Ba3NiO5 (I4/mcm) by r2SCAN meta-GGA => largest atom-resolved magnetic moment 1.93 Bohr magnetons, magnetisation μ0M 0.30 T, magnitude of the spin polarization at the Fermi level 100 %, ferromagnetic stabilization energy relative to the lowest competing magnetic order 7 meV per magnetic atom
olivine-type lithium iron arsenate by r²SCAN+U => largest atom-resolved magnetic moment 3.45 Bohr magnetons, magnetisation μ0M 0.00 T, ferromagnetic stabilization energy relative to the lowest competing magnetic order -14 meV per magnetic atom
FeRh₂Tc₅ (Amm2, No. 38) by r2SCAN meta-GGA => largest atom-resolved magnetic moment 2.56 Bohr magnetons, magnetisation μ0M 0.00 T, magnitude of the spin polarization at the Fermi level 0.00 %, ferromagnetic stabilization energy relative to the lowest competing magnetic order -67 meV per magnetic atom
B11 TiAg (P4/nmm) by r2SCAN meta-GGA (remark: the magnetic order is undecided) => largest atom-resolved magnetic moment 0.31 Bohr magnetons, magnetisation μ0M 0.00 T, magnitude of the spin polarization at the Fermi level 0.00 %, ferromagnetic stabilization energy relative to the lowest competing magnetic order -1 meV per magnetic atom
Sr7EuAg8(AsO4)8 (Cm) by r2SCAN meta-GGA (remark: the magnetic order is undecided) => largest atom-resolved magnetic moment 6.51 Bohr magnetons, magnetisation μ0M 0.09 T, ferromagnetic stabilization energy relative to the lowest competing magnetic order 0.0 meV per magnetic atom
CeCmO₄ (I4₁/amd, No. 141) by r2SCAN meta-GGA => largest atom-resolved magnetic moment 5.79 Bohr magnetons, magnetisation μ0M 0.00 T, ferromagnetic stabilization energy relative to the lowest competing magnetic order -28 meV per magnetic atom
tricobalt tetraoxide (C2/m, No. 12) by r²SCAN+U+rVV10 => largest atom-resolved magnetic moment 2.56 Bohr magnetons, magnetisation μ0M 0.00 T, magnitude of the spin polarization at the Fermi level 0.00 %, ferromagnetic stabilization energy relative to the lowest competing magnetic order -42 meV per magnetic atom; vs experiment: Co3O4 (spinel): ordered moment 3.26 μB (for Co, 4.2 K, tetrahedral Co2+ site)
Al₃Co₉Ti₄ (P4/mmm, No. 123) by r2SCAN meta-GGA (remark: the magnetic order is undecided) => largest atom-resolved magnetic moment 2.17 Bohr magnetons, magnetisation μ0M 0.52 T, magnitude of the spin polarization at the Fermi level 35 %, ferromagnetic stabilization energy relative to the lowest competing magnetic order 1 meV per magnetic atom
BeEu₂Si₃ (P6₃/mmc, No. 194) by r2SCAN meta-GGA => largest atom-resolved magnetic moment 6.72 Bohr magnetons, magnetisation μ0M 0.00 T, magnitude of the spin polarization at the Fermi level 0.00 %, ferromagnetic stabilization energy relative to the lowest competing magnetic order -11 meV per magnetic atom
AlBr₆InNi (P2₁/m, No. 11) by r2SCAN meta-GGA (remark: the magnetic order is undecided) => largest atom-resolved magnetic moment 1.57 Bohr magnetons, magnetisation μ0M 0.07 T, ferromagnetic stabilization energy relative to the lowest competing magnetic order -3 meV per magnetic atom
CePt₈ (R3̄m, No. 166) by r2SCAN meta-GGA (remark: the magnetic order is undecided) => largest atom-resolved magnetic moment 0.84 Bohr magnetons, magnetisation μ0M 0.00 T, magnitude of the spin polarization at the Fermi level 0.00 %, ferromagnetic stabilization energy relative to the lowest competing magnetic order -1 meV per magnetic atom
Mg2MnN2 (P-3m1) by r²SCAN+rVV10 (remark: the magnetic order is undecided) => largest atom-resolved magnetic moment 3.51 Bohr magnetons, magnetisation μ0M 0.00 T
Ba₃OZn (Cmcm, No. 63) by r2SCAN meta-GGA => largest atom-resolved magnetic moment 0.21 Bohr magnetons, magnetisation μ0M 0.00 T, magnitude of the spin polarization at the Fermi level 0.00 %, ferromagnetic stabilization energy relative to the lowest competing magnetic order -28 meV per magnetic atom
InO₄W (Cmmm, No. 65) by r²SCAN+U (remark: the magnetic order is undecided) => largest atom-resolved magnetic moment 0.45 Bohr magnetons, magnetisation μ0M 0.16 T, ferromagnetic stabilization energy relative to the lowest competing magnetic order 0.0 meV per magnetic atom
FeLaMgO₆Sr (P2₁/m, No. 11) by r²SCAN+rVV10 => largest atom-resolved magnetic moment 2.31 Bohr magnetons, magnetisation μ0M 0.00 T, ferromagnetic stabilization energy relative to the lowest competing magnetic order -18 meV per magnetic atom
La₂Ni₂ScTh (Pmm2, No. 25) by r2SCAN meta-GGA => largest atom-resolved magnetic moment 0.13 Bohr magnetons, magnetisation μ0M 0.05 T, magnitude of the spin polarization at the Fermi level 7 %, ferromagnetic stabilization energy relative to the lowest competing magnetic order 9 meV per magnetic atom